DFT results

Task: estimate the r2SCAN+rVV10 with HSE06 band edges result for an arsenic vacancy (V<sub>As</sub>) in AsMgPSn [I2<sub>1</sub>2<sub>1</sub>2<sub>1</sub>].
Answer: full width at half maximum of the emission band at 300 K for hole capture at charge -1 0.28 eV

Q: What does r2SCAN with HSE06 band edges give for fluorine-site sulfur (S<sub>F</sub>) in F<sub>2</sub>Ge<sub>2</sub>Ho<sub>3</sub>LiO<sub>8</sub> [C2/c] (remark: further charges may be stable)?
A: The PL FWHM (300 K, electron capture, initial charge 0) is 0.68 eV.

Q: What does r2SCAN with HSE06 band edges give for strontium-site europium (Eu<sub>Sr</sub>) in N<sub>2</sub>Sr<sub>2</sub>Zn [I4/mmm] (remark: further charges may be stable)?
A: The full width at half maximum of the emission band at 300 K for hole capture at charge 0 is 0.32 eV.

Q: What does r2SCAN with HSE06 band edges give for magnesium-site lithium (Li<sub>Mg</sub>) in Mg<sub>3</sub>MoN<sub>4</sub> [Pmn2<sub>1</sub>] (site at 0 0.16 0, multiplicity 2, Wyckoff letter a) (remark: further charges may be stable)?
A: The PL FWHM (300 K, electron capture, initial charge 0) is 0.48 eV.

Task: estimate the r2SCAN with HSE06 band edges result for sulfur-site bromine (Br<sub>S</sub>) in IrPS [P2<sub>1</sub>3] (remark: further charges may be stable).
Answer: full width at half maximum of the emission band at 300 K for hole capture at charge 0 0.31 eV

Task: estimate the r2SCAN with HSE06 band edges result for zirconium-site calcium (Ca<sub>Zr</sub>) in ferroelectric orthorhombic O<sub>2</sub>Zr (remark: further charges may be stable).
Answer: PL FWHM (300 K, electron capture, initial charge -1) 0.66 eV

Q: What does r2SCAN with HSE06 band edges give for a hydrogen vacancy (V<sub>H</sub>) in BaH<sub>3</sub>NaPd [P6<sub>3</sub>/mmc]?
A: The full width at half maximum of the emission band at 300 K for hole capture at charge 0 is 0.43 eV.

Q: What does DD-RSH-CAM give for nitrogen-site phosphorus (P<sub>N</sub>) in sinoite (N<sub>2</sub>OSi<sub>2</sub>) (remark: further charges may be stable)?
A: The PL FWHM (300 K, electron capture, initial charge +1) is 0.73 eV.